First-principles data

We ran r2SCAN on Mg_Al at the Σ11 (113)[1-10] symmetric tilt boundary in L1_2-ordered Al3Sc (substitutional at the most compressed Al site, one solute per 1.11 nm²) (remark: not checked against measurements) and found that its ΔE_seg from a substitutional site in bulk Al3Sc (negative = attractive) is 0.14 eV.